DFT results

Compound; Case; Method; Remark; Highest harmonic wavenumber of H [cm-1]; Bader charge of H [e]
an O vacancy holding one H in amorphous In-Zn oxide (In:Zn = 1:3); charge +1, with H bonded to Zn at 1.77 Å, In at 1.87 Å, and 2.55 Å from the nearest O; r2SCAN; "a learned potential made the glass; this method's wavenumbers just missed their lab check"; 1426; -0.46
interstitial H in amorphous In-Ga-Zn oxide (In:Ga:Zn = 2:3:1); charge -1, with H bonded to In at 1.79 Å, In at 2.06 Å, and 2.49 Å from the nearest O; r2SCAN; "a learned potential made the glass; this method's wavenumbers just missed their lab check"; 1640; -0.43
an O vacancy holding one H in amorphous InGaZnO4; charge -1, with H bonded to Ga at 1.66 Å, Zn at 1.77 Å, and 2.43 Å from the nearest O; r2SCAN; "a learned potential made the glass; this method's wavenumbers just missed their lab check"; 1640; -0.51
O vacancy occupied by a single H atom in amorphous In-Ga-Zn-O (In:Ga:Zn = 1:4:1); charge -1, with H bonded to Ga at 1.53 Å, and 2.55 Å from the nearest O; r2SCAN; "a learned potential made the glass; this method's wavenumbers just missed their lab check"; 2038; -0.41